{"compound": "monoclinic BeP2", "space_group": "P21/c, no. 14", "system": "(100) slab, 7.9 Å slab", "method": "HSE12s", "valence band maximum below the vacuum level [eV]": 5.6}
{"compound": "Sr2MgZnBi4", "space_group": "I-4m2", "system": "(100) surface, 4.5 Å film", "method": "DFT-PBEsol", "valence band maximum below the vacuum level [eV]": 3.9}
{"compound": "PbCuF4", "space_group": "C2/m", "system": "(010) surface, 5.7 Å film", "method": "DFT-PBEsol", "remark": "doubtful: the cells may differ in a second way, such as a distortion that only some of them made, so their differences needn't come from the stated change", "valence band maximum below the vacuum level [eV]": 6.7}
{"compound": "KMnVF6", "space_group": "P312", "system": "(11-20) surface, 5.5 Å film", "method": "HISS", "valence band maximum below the vacuum level [eV]": 7.5}
{"compound": "orthorhombic ordered Ga0.2Al0.8N", "space_group": "Immm, no. 71", "system": "(001) slab, 7.2 Å slab", "method": "HISS", "valence band maximum below the vacuum level [eV]": 5.5}
{"compound": "Ca2SnTe3", "space_group": "P-3m1", "system": "(11-20) surface, 11.1 Å film", "method": "LAK", "valence band maximum below the vacuum level [eV]": 4.1}
{"compound": "CdZn2STe2", "space_group": "P3m1", "system": "(11-20) surface, 8.5 Å film", "method": "DFT-PBEsol", "valence band maximum below the vacuum level [eV]": 5.4}
{"compound": "AcCN2F", "space_group": "P21/m", "system": "(010) surface, 10.3 Å film", "method": "mBEEF", "valence band maximum below the vacuum level [eV]": 4.9}
{"compound": "trigonal ordered In0.5Al0.5As", "space_group": "P3m1, no. 156", "system": "(11-20) slab, 12.4 Å slab", "method": "DFT-PBEsol", "valence band maximum below the vacuum level [eV]": 5.1}
{"compound": "BaCuBi", "space_group": "P-6m2", "system": "(11-20) surface, 4.6 Å film", "method": "DFT (r2SCAN)", "valence band maximum below the vacuum level [eV]": 3.0}
{"compound": "tetragonal ordered Sr0.75Ca0.25S", "space_group": "P4/mmm, no. 123", "system": "(110) slab, 11.8 Å slab", "method": "HISS", "valence band maximum below the vacuum level [eV]": 5.5}
{"compound": "Hg5Se2Te3", "space_group": "I-4m2", "system": "(100) surface, 9.0 Å film", "method": "PBEsol+D3(BJ)", "valence band maximum below the vacuum level [eV]": 5.0}
{"compound": "Si2CSn", "space_group": "Fmm2", "system": "(100) surface, 16.5 Å film", "method": "vdW-DF2", "valence band maximum below the vacuum level [eV]": 5.0}
{"compound": "MgCd2S3", "space_group": "Immm", "system": "(001) surface, 11.3 Å film", "method": "BEEF-vdW", "valence band maximum below the vacuum level [eV]": 5.7}
{"compound": "orthorhombic Zn3Cd2S3Se2", "space_group": "Imm2, no. 44", "system": "(100) slab, 4.0 Å slab", "method": "hybrid DFT (HSE06)", "valence band maximum below the vacuum level [eV]": 6.4}
{"compound": "monoclinic TlBeBr3", "space_group": "C2/m, no. 12", "system": "(001) slab, 16.3 Å slab", "method": "hybrid DFT (HSE06)", "valence band maximum below the vacuum level [eV]": 7.3}
{"compound": "trigonal ThNa2F6", "space_group": "P-31m, no. 162", "system": "(11-20) slab, 8.4 Å slab", "method": "DFT-PBEsol", "valence band maximum below the vacuum level [eV]": 7.0}
{"compound": "monoclinic Zn2Hg2S3Se", "space_group": "Cm, no. 8", "system": "(010) slab, 4.0 Å slab", "method": "WC", "valence band maximum below the vacuum level [eV]": 5.8}
{"compound": "MgCdZnTe3", "space_group": "Imm2", "system": "(010) surface, 8.9 Å film", "method": "DFT-PBEsol", "valence band maximum below the vacuum level [eV]": 5.4}
{"compound": "orthorhombic ZnSe", "space_group": "Pmmn, no. 59", "system": "(010) slab, 18.4 Å slab", "method": "WC", "valence band maximum below the vacuum level [eV]": 5.6, "expt.": "ZnSe (phase not stated): ionisation energy 6.82 eV (photothreshold)"}
{"compound": "monoclinic SnZrS4", "space_group": "P21, no. 4", "system": "(100) slab, 18.7 Å slab", "method": "DFT-PBEsol", "valence band maximum below the vacuum level [eV]": 6.5}
{"compound": "orthorhombic Bi2CaO4", "space_group": "Fdd2, no. 43", "system": "(010) slab, 8.9 Å slab", "method": "SOGGA", "valence band maximum below the vacuum level [eV]": 4.8}
{"compound": "rhombohedral ReCsCl6", "space_group": "R-3, no. 148", "system": "(11-20) slab, 4.7 Å slab", "method": "DFT (LDA)", "valence band maximum below the vacuum level [eV]": 6.0}
{"compound": "Sr3AsBi", "space_group": "Pmmn", "system": "(100) surface, 7.2 Å film", "method": "DFT-PBEsol", "valence band maximum below the vacuum level [eV]": 3.7}
{"compound": "trigonal RhKSe2", "space_group": "P-3m1, no. 164", "system": "(10-10) slab, 9.9 Å slab", "method": "DFT (LDA)", "valence band maximum below the vacuum level [eV]": 4.1}
{"compound": "At2Br", "space_group": "C2", "system": "sheet, 1 layer", "method": "rev-vdW-DF2", "valence band maximum below the vacuum level [eV]": 5.9}
{"compound": "In3GaAsSb3", "space_group": "R3m", "system": "(11-20) surface, 11.2 Å film", "method": "DFT-PBEsol", "valence band maximum below the vacuum level [eV]": 4.6}
{"compound": "TiCaF6", "system": "film with its surfaces parallel to the (001) planes, thickness ≈ 8 Å", "method": "DFT (r2SCAN)", "valence band maximum below the vacuum level [eV]": 10.0}
{"compound": "monoclinic ordered Mg0.25Zn0.75O", "space_group": "C2/m, no. 12", "system": "(100) slab, 11.0 Å slab", "method": "DFT (r2SCAN)", "valence band maximum below the vacuum level [eV]": 6.0}
{"compound": "FrCuAs", "space_group": "C2/m", "system": "(010) surface, 8.3 Å film", "method": "DFT-PBEsol", "valence band maximum below the vacuum level [eV]": 3.8}
{"compound": "orthorhombic ordered Si0.5Ge0.25Sn0.25", "space_group": "Fmm2, no. 42", "system": "(110) slab, 13.0 Å thick hydrogen-passivated film", "method": "optB86b-vdW", "valence band maximum below the vacuum level [eV]": 4.6}
{"compound": "CsBi2F7", "space_group": "Cmmm", "system": "(100) surface, 10.9 Å film", "method": "DFT (r2SCAN)", "valence band maximum below the vacuum level [eV]": 6.9}